First-principles data

* pristine (0001) facet of Ru, ordered monolayer of C6H6O (R-OH → RO* + ½ H2, R = phenyl), 3.17 molecules/nm², 1 per cell: BEEF-vdW on rev-vdW-DF2 geometries (remark: not checked against measurements) substrate workfunction (WF) before SAM deposition 5.23 eV
* pristine aluminum (111) substrate, O atom (bonded to 3 Al of the surface) of the adsorbed product of the step OMe* → O* + CH3* (earlier: OMe is adsorbed alone), adsorbate coverage of 0.91 per nm²: RPBE ΔSCF on r2SCAN+rVV10 geometries (remark: not checked against measurements; the product may have lower forms) core-level O 1s binding-energy shift (relative to O bonded to H and C in gaseous MeOH, after adding the adsorbate-free surface's work function) -4.25 eV
* CH$_{3}$CHCHC(a) → CH$_{3}$CCHC(a) + H(a) on the Al-terminated (10$\bar{1}$1) face of Ni$_{2}$Al$_{3}$: harmonic transition-state theory on r2SCAN+rVV10//rev-vdW-DF2 (remark: the same calculation in rev-vdW-DF2 missed its lab check on barriers) log10 of the forward rate constant in s⁻¹ at 200 °C 2.7, log10 of the forward rate constant in s⁻¹ at 300 °C 4.4, log10 of the forward rate constant in s⁻¹ at 400 °C 5.6, log10 of the reverse rate coefficient in s⁻¹ per surface site at 300 °C, for unit coverages of the reacting species 3.4
* aqueous-phase deprotonation [V(NH$_{3}$)(H$_{2}$O)$_{5}$]³⁺ → [V(NH$_{3}$)(OH)(H$_{2}$O)$_{4}$]²⁺ + H⁺: PBE0-D3(BJ)/SMD//B3LYP-D4 with 12 explicit outer waters (remark: the same calculation in ωB97M-V/SMD missed its lab check; the method's mean absolute error on like measurements is 2.2 log units) pK_a at 25 °C -0.8
* amorphous In-Ga oxide (In:Ga = 1:2), O atom (neighbours Ga at 1.82 Å (which has 4 O), In at 2.12 Å (6 O), In at 2.15 Å (6 O)), defect-free, quenched sample 6, 1 eV broadening, energy scale calibrated to ZnO's measured peak: r2SCAN with a full core hole (remark: not checked against measurements; a learned potential made the glass) oxygen K-edge photoabsorption cross section at peak 1 of 4 1.08 Mb, O K-edge absorption cross section at the 2nd of 4 peaks 0.91 Mb, oxygen K-edge X-ray absorption cross section at peak 3 of 4 0.64 Mb, σ$_{peak}$ (O K-edge, peak 4 of 4) 0.46 Mb
* silicon, Zn$_\text{Si}$–Zn$_\text{Si}$ pair, global-minimum configuration found for each charge state: HSE06 change in defect formation energy at -1.5% volumetric strain under hydrostatic deformation, charge state -2, Fermi level at the VBM 65 meV, change in defect formation energy at +1.5% volumetric strain under hydrostatic deformation, charge state -2, Fermi level at the VBM -72 meV, strain-induced change in formation energy of the defect in charge state -2 with the Fermi level at the valence band maximum, most favourable orientation, (001) biaxial strain of -2% -138 meV, strain-induced change in formation energy of the defect in charge state -2 with the Fermi level at the valence band maximum, most favourable orientation, (001) biaxial strain of +2% -497 meV, formation energy at -1% strain under [110] uniaxial stress relative to the unstrained crystal, charge state -2, energetically most favourable orientation, Fermi level at the valence band maximum -180 meV, formation energy at +1% strain under [110] uniaxial stress relative to the unstrained crystal, charge state -2, energetically most favourable orientation, Fermi level at the valence band maximum -154 meV
* HZO in Pc, Si$_\text{Hf}$–Mg$_\text{Hf}$ pair, polar orthorhombic phase, Hf and Zr in alternate (001) planes, charge -2, atom: Mg with 7 O at 2.03 to 2.46 Å, part of the defect: r2SCAN net Bader charge on Mg in the ground state 1.71 e
* 6-atom Au cluster on the β-Si$_{3}$N$_{4}$(10$\bar{1}$0) surface terminated by 4.5 NH$_{2}$ and 4.5 NH per nm², minimum-energy surface-parallel geometry: r2SCAN+rVV10 shortest intracluster Au–Au distance 2.52 Å, nearest-neighbour distance to surface N 2.11 Å, Q$_{Bader}$ of the cluster -0.51 e, net Hirshfeld spin moment of the cluster 0.0 μ_B, adhesion energy relative to the free cluster frozen in its supported geometry (positive = bound) 6.12 eV
* SiO$_{2}$ (amorphous, dried, strained and exposed Si, free OH: 1.4/nm²), Cl atom (in Cl5Ta; bonded to Ta, and to Si of the surface) of reacted TaCl5 (inserted into a surface Si-O bond), adsorbate coverage of 0.69 per nm²: r2SCAN ΔSCF on r2SCAN+rVV10 geometries (remark: not checked against measurements; one small patch, and a learned potential made the glass; the surface is metastable, as it has a lower form; other products may be lower) core-level Cl 2p3/2 binding-energy shift relative to Cl bonded to Ta in gaseous TaCl$_{5}$, a mean over 5 such atoms 0.17 eV, initial-state effect on the chlorine 2p3/2 binding-energy shift with respect to Cl bound to Ta in gas-phase TaCl$_{5}$, an average over 5 such atoms 0.51 eV, final-state part of the Cl 2p3/2 XPS binding-energy shift relative to Cl bonded to Ta in isolated TaCl$_{5}$, mean over 5 such atoms -0.34 eV
* a single Ir adatom at a close-packed step of Nb(110): RPBE (remark: the adatom is metastable, as it's lower once it enters or rearranges the surface; the slab's magnetism may be an artefact) E$_{step}$ − E$_{terrace}$ (adatom at the lower step edge) -0.549 eV
* substitutional C on the Si site near the SiO$_{2}$/4H-SiC(1$\bar{1}$00) interface, 1.3 Å into 4H-SiC from interface 2, site bonded to 3 C + 1 O: HISS (remark: one site in one model; shallow levels aren't counted) equilibrium charge state for E$_{F}$ = E$_{VBM}$ of 4H-SiC 1 e, stable charge q for a Fermi energy at the 4H-SiC conduction-band edge 0.00 e
* amorphous oxide of In and Zn in the atomic ratio 1:3, Zn atom (bonded to 5 O at 2.03 to 2.12 Å), melt-quench model no. 5, without defects: HSE06 on r2SCAN geometries (remark: such values missed their lab check; a learned potential made the glass) nuclear quadrupole coupling constant C_Q of ⁶⁷Zn 19.2 MHz
* the reaction CH3OH* → CH3* + OH* on Mo(110) precovered with 4.5 N(CH3)2 per nm², 1.12 nm² cell: optB88-vdW//rev-vdW-DF2 (remark: the same calculation in rev-vdW-DF2 missed its lab check on clean surfaces' barriers; the layer rearranges into a higher form than its reference, and a lower one may exist; only an estimate, as no saddle converged) activation barrier relative to the adsorbed reactant 0.80 eV, E$_{a}$ of the reverse step, with the products adsorbed apart as the reference 2.36 eV, E$_{TS}$ − E(gas-phase reactant) 0.43 eV
* V_In near the Al$_{2}$O$_{3}$/In-terminated InP(001) interface, d = 1.2 Å from interface 1 on the InP side, upper InP (001) face with cation termination contacting Al$_{2}$O$_{3}$, 2×O + 2×P coordination: HSE06 (remark: one site in one model; includes a wider rearrangement of the stack; not converged with the cell's size; this method missed its lab check; includes rebonding) mass-weighted atomic displacement on charge capture or emission, ΔQ (+1/-1) 19.3 amu^½ Å
* amorphous indium gallium zinc oxide with an atomic ratio of In:Ga:Zn = 1:2:1, O atom (of a hydroxyl; neighbours Ga at 1.89 Å (which has 5 O), Ga at 2.05 Å (5 O); H at 1.001 Å; 1.0 Å from the defect) at interstitial H (charge +1; as a hydroxyl; nearest metals Ga at 2.4 Å, Ga at 2.4 Å, Zn at 2.6 Å, Zn at 2.7 Å and In at 2.8 Å), broadening of 1 eV, energy axis shifted so the ZnO peak matches experiment: r2SCAN with half a core hole (remark: such values missed their lab check; a learned potential made the glass) O K-edge absorption onset at a cross section of 0.25 Mb 533.84 eV, O K-edge XAS centroid (528–548 eV) 540.22 eV, energy of the 1st of 2 peaks in the oxygen K-edge X-ray absorption spectrum 535.9 eV, O K-edge XAS peak position (peak 2 of 2) 540.6 eV
* GaAl7N8 in Cm, Mg on Al's site, an ordered alloy, on the 2a site with 4 N neighbours at a mean 1.90 Å: DD-RSH-CAM (remark: this method missed its lab check) (0/+1) donor level above the valence band 0.46 eV, donor ionization energy (0/+1) 5.53 eV
* pristine cobalt (0001) substrate, surface Co atom (bonded to 9 Co, and to C and W of the adsorbate; 0.1 Å above the adsorbate-free surface's top heavy atom; one of 2 alike) beside intact adsorbed W(CO)6, adsorbate coverage of 1.19 per nm²: PBEsol ΔSCF on r2SCAN+rVV10 geometries (remark: its lab check passed, but had no case like this; at best metastable, as a reacted form is lower; about the mean of a spin-split line) Co 2p3/2 binding energy shift relative to the substrate peak 0.10 eV
* monoclinic hafnium oxide in P2$_{1}$/c, Al$_\text{Hf}$–Al$_\text{Hf}$ pair, net spin moment: 1 μB for charge -1, 0 μB for charge -2, metastable defect configuration for charge -1: DD-r2SCAN (remark: one charge is never the lowest (negative U); from an extrapolated curve; such values missed their lab check) E(q = -1, R$_{eq}$ of q = -2) − E(q = -1, R$_{eq}$ of q = -1) 1.21 eV, dimensionless Huang–Rhys coupling constant S for the defect relaxing in charge state -1 from its charge -2 geometry 33
* amorphous indium gallium zinc oxide with an atomic ratio of In:Ga:Zn = 1:3:6, Zn atom (bonded to 4 O and 1 H; to 4 O without the defect; 1.76 Å from the defect) at interstitial H (charge -1; as H on metal; nearest metals Zn at 1.7 Å, Zn at 1.8 Å, Zn at 1.9 Å, Zn at 2.4 Å and Ga at 3.1 Å): r2SCAN (remark: not checked against measurements; a learned potential made the glass; usually not the lowest form at this charge; includes a lasting rearrangement of the glass; without the cell's charged background, about 0.2 eV higher per unit of positive charge; with the core hole its sign may differ) ΔE$_{B}$(Zn 1s, initial state) with respect to the pristine-film Zn average 0.19 eV, ΔE$_{B}$(Zn 1s, initial state) with respect to the same site in the defect-free cell 0.13 eV
* AlSc in Pm$\bar{3}$m, Pt$_\text{Sc}$ center: r2SCAN (remark: not checked against measurements; may not be converged with the cell's size) solution energy of Pt relative to bulk Pt and bulk Sc -0.76 eV
* m-zirconia, Te$_\text{O}$ center, charge -1, spin 1/2, on the O site with 3 Zr at a mean 2.09 Å, about C1 symmetry, nucleus: Zr with 7 O at 2.04 to 2.39 Å and 1 Te at 3.41 Å, 4.12 Å from the atom with the most spin: HSE06 (remark: hardly checked against measurements for such a metal; much of the isotropic part may be the PAW potential's error; the isotropic part is numerically unsure by about 3 MHz; the orbital term is left out, and may be large; the isotropic part lacks core polarization) smallest-magnitude principal value of the ⁹¹Zr hyperfine tensor 1.39 MHz, ⁹¹Zr principal hyperfine coupling constant of intermediate magnitude 2.87 MHz, ⁹¹Zr principal hyperfine coupling constant of largest magnitude 4.49 MHz
* a single Pt adatom at an A step (with a square microfacet) of Pd(111): PBEsol (remark: the same calculation in r2SCAN+rVV10 missed its lab check on metal adatoms; the adatom is metastable, as it's lower once it enters or rearranges the surface) adsorption energy at the step foot, relative to the free atom (negative = bound) -5.715 eV
* wurtzite zinc monoxide in P6₃mc, substitutional technetium on the zinc site, total spin moment of 3 μB in the +2 charge state and 4 μB in the +1 charge state, with a metastable structure in the +2 charge state: r2SCAN (remark: from an extrapolated curve; such barriers missed their lab check, and real ones can be far lower) classical activation energy for electron capture at charge +2, from the CC diagram 0.19 eV, Marcus barrier for electron capture in charge state +2 0.18 eV, Marcus hole-capture barrier, q = +1 0.01 eV
* CH$_{3}$OH* → CH$_{3}$O* + H* on Rh(211) at a MeCp precoverage of 1.7 nm⁻², supercell area of 1.78 nm²: rev-vdW-DF2 (remark: this method missed its lab check on clean surfaces' barriers; the layer has a lower arrangement that the search missed; any barrier to entering the layer is left out) E$_{TS}$ − E(gas-phase reactant) -0.24 eV
* a free-standing (-111) film of 6 cation layers cut from monoclinic (P21/c) Hf0.5Zr0.5O2, Hf and Zr in alternate planes, bare, doped with 2 Ga for Hf and 1 O vacancy per 44 Å² cell, dopants in the middle layers: PBEsol on r2SCAN+rVV10 geometries (remark: not checked against measurements) solution energy per Ga, taking up β-Ga$_{2}$O$_{3}$ and giving off monoclinic HfO$_{2}$ 1.217 eV per Ga, absolute change in vacuum-level offset upon doping 0.12 eV
* PbZr$_{0.5}$Ti$_{0.5}$O$_{3}$(001) slab in the tetragonal P4mm phase between two O-terminated IrO$_{2}$(101) contacts held at equal potential, 11 cation planes thick, ending in (Zr,Ti)O2, ordered alloy, rutile IrO2 strained to fit the film, abrupt single-domain model: r2SCAN+rVV10 (remark: not checked against measurements; the electrode is strained by up to 5.9%; an electrode reconstructed) E$_{⊥}$ in the film (normal to the film plane, negative if opposing P) -5.4 MV/cm
* hydroxylated hexagonal La2O3(0001), with 10.0 OH per nm², B atom (in B2H6; bonded to 3 H, and to O of the surface) of reacted B2H6 (rearranged), coverage 0.83 per nm²: PBEsol ΔSCF on r2SCAN+rVV10 geometries (remark: not checked against measurements; one of several forms of this termination; the surface is metastable, as it has a lower form; other products may be lower; a little less sure, as it converged slowly) B 1s core-level shift with respect to B bound to 4 H and another B in gaseous B$_{2}$H$_{6}$ -3.15 eV
* disilicon dinitride oxide in Cmc2$_{1}$, O$_\text{N}$–B$_\text{Si}$ pair, global-minimum configuration found for each charge state: HSEsol (remark: one charge would lose its carrier to a band; not checked against measurements) (0/+1) donor level above the valence band -0.03 eV, pressure derivative of the (+1/0) level position above the valence-band maximum 11 meV/GPa, pressure coefficient of the energy separation from the (+1/0) level up to the CBM 48 meV/GPa
* monolayer penta-PdSe$_{2}$ (free-standing) containing Os_Pd: HSE06 equilibrium charge state at midgap 0.00 e, maximum stable defect charge q$_{max}$ 0.00 e, minimum stable charge state -1 e
* amorphous In-Ga-Zn oxide (In:Ga:Zn = 1:3:2), O atom (bonded to 1 In and 2 Ga; 2.70 Å from the defect) at an O vacancy (charge 0; the missing O was bonded to 3 Ga; nearest metals Ga at 1.6 Å, Ga at 2.5 Å, Zn at 2.6 Å, Ga at 2.6 Å and Ga at 3.3 Å): HSE06 on r2SCAN geometries (remark: such values missed their lab check; a learned potential made the glass; the sign means little, as η is near 1) C_Q(¹⁷O) -3.48 MHz
* SiF on the Si-precovered (16.9 atoms nm⁻²), Si-terminated tetragonal WSi$_{2}$(112) surface, supercell area of 1.24 nm²: RPBE//rev-vdW-DF2 (remark: the same calculation in rev-vdW-DF2 missed its lab check on clean surfaces; the surface itself rearranges; the layer rearranges into a lower form than its reference) formation energy w.r.t. HF(g) + SiH$_{4}$(g) + H$_{2}$(g) -1.50 eV, adsorption energy difference from the bare surface (positive if weaker) -0.64 eV
* cubic boron nitride, V$_\text{N}$–C$_\text{B}$ pair, charge +1, spin 1/2, about C3v symmetry, nucleus: B with 4 N at 1.55 to 1.58 Å, 2.46 Å from the atom with the most spin, mean of 3 alike: r2SCAN on HSE06 geometries C$_{Q}$(¹¹B) 0.43 MHz, integrated spin magnetization in the atom's Voronoi volume 0.019 electrons